Calculated properties

[r2SCAN+rVV10] amorphous SiO2 with 4.1 OH per nm², reaction O-H* + AlCl3 → O-AlCl2* + HCl, 1.45 nm² cell (remark: one patch of a glass that a learned potential made; the slab has a lower form): dTS(H–Cl) of the bond formed in the reaction = 1.43 angstrom, dTS(Al–O) of the bond formed in the reaction = 1.78 angstrom, dTS(O–H) of the bond cleaved in the reaction = 1.37 angstrom, dTS(Al–Cl) of the bond cleaved in the reaction = 2.49 angstrom, minimum possible magnitude of the transition state's imaginary frequency = 102 cm-1, zero-point correction to the TS energy referenced to the separated reactants = -0.07 eV